Simulation summary

Q: What does r²SCAN+D3(BJ) give for monoclinic Bi3 Br4 S4 Sb1 (space group Pm) (remark: doubtful: it includes the strain energy of another functional's geometry)?
A: The energy relative to the composition-weighted average of SbSBr and BiSBr in their Pnma forms is 0.51 meV per atom.